DFT results

* AgSbO3 (space group P23), no spin: r²SCAN mass per unit volume 6.73 g/cm³
* MoGa6Al7Sb6As7S (space group R3): r²SCAN+rVV10 mass per unit volume 4.67 g/cm³, E_hull (compound itself excluded from the hull) 190 meV/atom, cohesive energy (E_coh) 3.54 eV/atom
* TiNb3SiS4 (space group I4/mcm): r²SCAN mass per unit volume 2.89 g/cm³, E_hull (compound itself excluded from the hull) 208 meV/atom, cohesive energy (E_coh) 5.58 eV/atom, total DOS at the Fermi energy 0.55 per eV per atom
* chalcopyrite BeSiAs₂ (space group I4̄2d): r²SCAN+rVV10 mass per unit volume 4.13 g/cm³, E_hull (compound itself excluded from the hull) -118 meV/atom, cohesive energy (E_coh) 4.00 eV/atom
* tetragonal Ba₃O(CO₄) (space group I4/mcm): r²SCAN mass per unit volume 6.03 g/cm³, E_hull (compound itself excluded from the hull) 57 meV/atom, cohesive energy (E_coh) 5.63 eV/atom
* Ba5Tl3O (space group P4/nmm): r²SCAN mass per unit volume 6.55 g/cm³, E_hull (compound itself excluded from the hull) 56 meV/atom, cohesive energy (E_coh) 3.09 eV/atom, total DOS at the Fermi energy 0.18 per eV per atom
* tetragonal Ti₃Tc₂Cd (space group P4/mmm): r²SCAN mass per unit volume 7.75 g/cm³, E_hull (compound itself excluded from the hull) -29 meV/atom, cohesive energy (E_coh) 5.03 eV/atom, total DOS at the Fermi energy 0.68 per eV per atom
* monoclinic lithium tellurate (space group C2/c): r²SCAN+rVV10 mass per unit volume 4.59 g/cm³, E_hull (compound itself excluded from the hull) 56 meV/atom, cohesive energy (E_coh) 4.12 eV/atom [lab value: Li2TeO4 (tetragonal, distorted inverse spinel, P4122): density 4.48 g/cm³ (measured density)]
* tetragonal NaBa₄SiS₄ (space group I4̄): r²SCAN mass per unit volume 3.82 g/cm³, E_hull (compound itself excluded from the hull) 47 meV/atom, cohesive energy (E_coh) 4.48 eV/atom
* Tl2WO6 (space group Pbcn): r²SCAN mass per unit volume 9.46 g/cm³, E_hull (compound itself excluded from the hull) 13 meV/atom, cohesive energy (E_coh) 4.69 eV/atom
* weberite-type Sm₃TaO₇ (space group Cmcm): PBE0 mass per unit volume 8.12 g/cm³, E_hull (compound itself excluded from the hull) 15 meV/atom
* Cs2H (space group P-3m1): r²SCAN+rVV10 mass per unit volume 2.82 g/cm³, cohesive energy (E_coh) 1.42 eV/atom, total DOS at the Fermi energy 0.436 per eV per atom
* monoclinic CsMg₆(BF₄)F₁₂ (space group C2/m): r²SCAN mass per unit volume 2.97 g/cm³, E_hull (compound itself excluded from the hull) 37 meV/atom, cohesive energy (E_coh) 4.95 eV/atom
* Ni16CoSi7O32 (space group Cm): r²SCAN+U mass per unit volume 4.97 g/cm³, E_hull (compound itself excluded from the hull) 18 meV/atom
* Co5Ge2Bi (space group P63/mmc): r²SCAN+rVV10 mass per unit volume 10.08 g/cm³, E_hull (compound itself excluded from the hull) 163 meV/atom, cohesive energy (E_coh) 4.35 eV/atom, total DOS at the Fermi energy 0.77 per eV per atom
* orthorhombic ordered Hf₀.₄Zr₀.₆Ge (space group Pnma): r²SCAN mass per unit volume 8.90 g/cm³, E_hull (compound itself excluded from the hull) 12 meV/atom, cohesive energy (E_coh) 5.72 eV/atom, total DOS at the Fermi energy 0.16 per eV per atom